low-density a-InGaZnO4 model with ρ = 5.53 g·cm⁻³, Zn atom (with a share of the trapped electrons; neighbours O at 1.99, 2.02 and 2.15 Å; nearest metal Ga at 2.44 Å; 2.67 Å from the defect) at an O vacancy holding one H (charge -1; as H on metal; the missing O was bonded to 2 In and 1 Zn; nearest metals In at 2.0 Å, In at 2.1 Å, Zn at 2.7 Å, Zn at 3.5 Å and In at 3.6 Å) | r2SCAN meta-GGA (remark: such values missed their lab check; a learned potential made the glass; it may ionize in a larger cell; metals trap two of the electrons, and in HSE06 such forms are almost never as stable as charge +1) | electric quadrupole interaction constant C_Q(⁶⁷Zn): 37.8 MHz | EFG asymmetry parameter η: 0.11